Q: What does r²SCAN+rVV10 give for the reaction Si-O + NH3 → Si-NH2 + H-O of one molecule with one Si-O bond in glassy TiSi2O6 (at one 1.66 Å bond picked for a low transition state, with the attacked Si bonded to 4 O, and the leaving O to 1 Si and 1 Ti at an angle of 142° to the bond, with the molecule beside it, before it reacts) (remark: a learned potential made the glass; other bonds change too)?
A: The separation between the Si under attack and the departing O is 1.88 angstrom, the separation between the Si under attack and the incoming molecule's N is 1.88 angstrom, the distance between the attacking molecule's nitrogen and the transferring hydrogen is 1.03 angstrom and the distance d(O–H) between the leaving and transferred atoms is 2.07 angstrom.

Q: What does HSE06 hybrid DFT give for Nb at a substitutional site in Ge (in its lowest form at each charge)?
A: The ΔEf (q = -1, EF = E_VBM) at a hydrostatic volume change ΔV/V0 = -1.5% is 73 meV, the ΔEf (q = -1, EF = E_VBM) at a hydrostatic volume change ΔV/V0 = +1.5% is -71 meV, the formation energy relative to the unstrained crystal at -2% biaxial strain in the (001) plane, most stable orientation, defect charge -1, Fermi energy at the valence band edge is 3 meV, the formation energy relative to the unstrained crystal at +2% biaxial strain in the (001) plane, most stable orientation, defect charge -1, Fermi energy at the valence band edge is -317 meV, the change in defect formation energy at -1% strain under uniaxial stress along [110] for charge state -1, most favorable orientation, Fermi level at the VBM is -41 meV and the change in defect formation energy at +1% strain under uniaxial stress along [110] for charge state -1, most favorable orientation, Fermi level at the VBM is -77 meV.

Task: estimate the r²SCAN on HSE06 geometries result for N at the O position next to Mg at the Zr position in monoclinic ZrO2 (P21/c, #14) (charge +2, spin 1/2, on the O site with 3 Zr at a mean 2.09 Å, about C1 symmetry, nucleus: N with 2 O at 1.31 to 1.36 Å, 1 Mg at 2.03 Å and 1 Zr at 2.63 Å, part of the defect and with the most spin) (remark: in a test radical the isotropic part was over 25% off the all-electron value).
Answer: ¹⁴N Fermi contact hyperfine constant 40.6 MHz and axial part b of the ¹⁴N hyperfine interaction (A∥ = a_iso + 2b) 33.8 MHz

Q: What does rev-vdW-DF2 give for an Zn_4 cluster adsorbed on the α-cristobalite SiO2(101) surface at a coverage of 4.9 single silanols/nm² (lowest form found, unreacted with the surface) (remark: the same calculation in r2SCAN+rVV10 missed its lab check)?
A: The island binding energy per atom with respect to well-separated adatoms (> 0 if bound) is 0.13 eV, the ΔE for detaching one adatom to infinite separation on the surface is 0.36 eV, the E_f/atom, referenced to the bulk metal is 0.85 eV, the average energy per atom needed to remove all atoms of the cluster from the surface to vacuum as free atoms is 0.25 eV and the energy required to break up into separate 2- and 2-atom clusters on the surface is 0.44 eV.

Q: What does DD-PBE0 on HSE06 geometries give for a Hf vacancy next to S at the O position in monoclinic HfO2 (P21/c, #14) (charge -1, spin 1/2, on the O site with 3 Hf at a mean 2.08 Å, about C1 symmetry, nucleus: O with 3 Hf at 2.05 to 2.10 Å, 2.76 Å from the atom with the most spin) (remark: this charge is never the stable one)?
A: The isotropic hyperfine interaction with the oxygen-17 nucleus is -6.98 MHz, the anisotropic part b of the ¹⁷O hyperfine interaction (A∥ = a_iso + 2b) is -1.96 MHz, the quadrupolar coupling constant χ of oxygen-17 is 1.50 MHz and the local spin population from Voronoi analysis is 0.013 electrons.

Q: What does RPBE//rev-vdW-DF2 give for HF on F-precovered Ru(0001) (11.8 F/nm²) (1.02 nm² cell) (remark: the same calculation in rev-vdW-DF2 missed its lab check on clean surfaces; an adsorbed state may be short-lived)?
A: The adsorption energy ΔE_ads (exothermic negative) is -0.17 eV.

Task: estimate the HSE06 on r²SCAN geometries result for an In atom (bonded to 4 O; 3.07 Å from the defect) at interstitial H (charge +1; as a hydroxyl; nearest metals In at 2.6 Å, In at 2.7 Å, In at 2.8 Å, In at 2.9 Å and In at 3.1 Å) in a-In-Zn-O (cation ratio In:Zn = 5:1) (remark: such values missed their lab check, which had only other elements; a learned potential made the glass).
Answer: ¹¹⁵In C_Q 205 MHz

Q: What does HSE06 at r²SCAN's lattice give for a Se vacancy next to N at the Se position in ZnSe (charge -1, Cs symmetry, local vibrational mode: the highest of 4, mainly a stretch of Zn-N) (remark: the structure may be metastable in r2SCAN)?
A: The ω_harm (64-site cell, 1 k-point) is 602 cm-1.

Q: What does r2SCAN meta-GGA give for a Zn atom (bonded to 4 O; 3.59 Å from the defect) at an O vacancy holding one H (charge -1; as H on metal; the missing O was bonded to 1 Ga and 2 Zn; nearest metals Ga at 1.8 Å, Zn at 1.9 Å, Zn at 2.5 Å, Ga at 2.9 Å and Zn at 3.4 Å) in amorphous In-Ga-Zn oxide (In:Ga:Zn = 1:3:6) (remark: not checked against measurements; a learned potential made the glass; it may ionize in a larger cell; metals trap two of the electrons, and in HSE06 such forms are almost never as stable as charge +1; without the cell's charged background, about 0.2 eV higher per unit of positive charge; with the core hole its sign may differ)?
A: The initial-state contribution to the Zn 1s binding energy shift from the average over Zn atoms in the defect-free film is 0.27 eV and the initial-state Zn 1s core-level shift (CLS) from the same atom's binding energy in the pristine structure is -0.08 eV.

Task: estimate the HSE06 hybrid DFT result for In on Si's site with added H near the interface of pseudomorphic Si0.75Ge0.25 on Si(001) (3.4 Å into the Si from interface 1) (remark: one site in one model; not checked against measurements).
Answer: passivation energy referenced to molecular H2 (negative = exothermic, EF at mid-gap of Si0.75Ge0.25) 0.60 eV

Q: What does r²SCAN+rVV10 give for the reaction Hf-O + CH3OH → Hf-OCH3 + H-O of one molecule with one Hf-O bond in glassy HfSiO4 (at one 1.98 Å bond picked for a low transition state, with the attacked Hf bonded to 6 O, and the leaving O to 1 Si and 1 Hf at an angle of 142° to the bond, in the product) (remark: a learned potential made the glass; other bonds change too; the attacked bond doesn't fully break)?
A: The separation between the Hf under attack and the departing O is 2.34 angstrom, the separation between the Hf under attack and the incoming molecule's O is 2.08 angstrom, the distance between the attacking molecule's oxygen and the transferring hydrogen is 3.73 angstrom and the distance d(O–H) between the leaving and transferred atoms is 1.00 angstrom.

Task: estimate the LAK on r²SCAN geometries result for an O atom (bonded to 3 Ga; 3.29 Å from the defect) at an O vacancy (charge +2; the missing O was bonded to 3 Ga; nearest metals Ga at 1.7 Å, Ga at 2.1 Å, Ga at 2.8 Å, Ga at 3.1 Å and Ga at 3.6 Å) in non-crystalline Ga2O3 (remark: such values missed their lab check; a learned potential made the glass; includes a lasting rearrangement of the glass).
Answer: ¹⁷O quadrupole coupling constant (C_Q) 6.03 MHz

Task: estimate the r²SCAN-D4/SMD//B3LYP-D4 result for the aqueous cleavage of the Hf-N bond of HfF3-NHHf(OH)3 (a cluster model of the oxidised surface of a nitride of Hf) by F⁻ (3 further explicit waters, etchant at 1 mol/L, a path on which the metal first binds the new group) (remark: this method missed its lab check; the metal has fewer neighbors than in many solids, so may react far more easily than its film; the metal may hold too few waters; ωB97M-V's barriers on metals are below measured ones; forms with a further bridge, which can be much lower, were left out).
Answer: ΔG‡ at 25 °C (maximum rise in G from the reactants or any prior minimum) 87.6 kJ mol⁻¹ and log10 of the per-bond transition state theory rate in s⁻¹ at 25 °C in 1 M etchant -2.5

Task: estimate the PBEsol on HSE06 geometries result for Hf at the Al position next to Ca at the Al position in AlN (charge -1, spin 1/2, about C1 symmetry, nucleus: Ca with 4 N at 2.19 to 2.24 Å, part of the defect, 3.11 Å from the atom with the most spin) (remark: the isotropic part lacks core polarization).
Answer: ⁴³Ca Fermi-contact hyperfine constant -1.49 MHz and anisotropic ⁴³Ca hyperfine constant b (A∥ = a + 2b) -0.87 MHz

Q: What does DD-PBE0 on HSE06 geometries give for Cl on O's site next to La on Al's site in alpha-Al2O3 (R-3c) (charge 0, spin 1/2, about C1 symmetry, nucleus: La with 8 O at 2.16 to 2.81 Å and 1 Cl at 2.61 Å, part of the defect and with the most spin) (remark: this charge is never the stable one; the isotropic part lacks core polarization)?
A: The A_iso(¹³⁹La) is 27.5 MHz and the b(¹³⁹La) (A∥ = a_iso + 2b) is 23.2 MHz.

Task: estimate the transition-state theory on r²SCAN on r²SCAN+rVV10 geometries result for one Kr atom in glassy Zr2Al2O7 (remark: not checked against measurements; a learned potential made the glass; uncertain by an order of magnitude or more; a real film may be far more permeable; in some cells the gas only turns or shifts at the saddle, or a lower path may be missing, or what the saddle joins is unconfirmed, or the barrier is only a lower bound for its path).
Answer: 5-cell median of log₁₀ permeability at 25 °C in the dilute limit, with permeability in mol·m/(m²·s·Pa) -127.4, 5-cell median of log₁₀ permeability at 200 °C in the dilute limit, with permeability in mol·m/(m²·s·Pa) -85.7 and 5-cell median of log₁₀ permeability at 400 °C in the dilute limit, with permeability in mol·m/(m²·s·Pa) -64.6